α-cristobalite SiO$_{2}$(101) slab with 4.9 single Si–OH groups per square nanometer of surface, reaction La-O-H* + Zr(NMe2)4 → La-O-Zr(NMe2)3* + HNMe2 (next cycle's ligand exchange; following O-H* + LaCp3 → O-La(C5H5)2* + CpH and then O-La(C5H5)2* + H2O → O-La(C5H5)(OH)* + CpH and then O-La(C5H5)(OH)* + H2O → O-La(OH)2* + CpH; the grafted La is bonded to two O and two OH of the surface), 1.63 nm² supercell
functional: r²SCAN+rVV10
remark: the starting surface has a lower form
length of the new Zr-O bond in the product: 1.89 Å

Te-site-doped CdTe (F-43m) with 4.5×10²⁰ Cl atoms per cm³ (3.12% of that sublattice), ordered doping with neutral centers, lattice parameters constrained to undoped r2SCAN+rVV10 values, excluding spin-orbit coupling
functional: HSE06 on r²SCAN geometries
remark: this method missed its lab check
calculated change in the band gap on doping (between the host-like band edges): -0.115 eV

unsupported 6-cation-layer ZrO$_{2}$ ($\bar{1}$11) slab cleaved from the monoclinic P21/c phase, 2×1 cell, bare, 2 La and 1 V_O per 89 Å² cell with La substituted for Zr, dopants in the outermost cation layer
functional: LDA on r²SCAN+rVV10 geometries
remark: not checked against measurements
solution energy (taking up hexagonal La2O3 and giving off monoclinic ZrO2): -0.819 eV per La
change on doping in the vacuum-level step (face near the dopants minus far face): -0.73 eV

Ca-doped GaAs (F-43m, 6.25% of Ga sites substituted, 1.4×10²¹ cm⁻³), periodically doped with neutral impurities, r2SCAN cell parameters from before doping, excluding SOC
functional: LAK on r²SCAN geometries
remark: the same calculation in HSE06 missed its lab check
calculated change in the band gap (undoped host with as many holes in jellium): 0.001 eV
rise of the absorption edge (undoped host with as many holes in jellium): 0.626 eV
optical effective mass (undoped host with as many holes in jellium): 0.456 m_e
unscreened plasma energy (undoped host with as many holes in jellium): 2.04 eV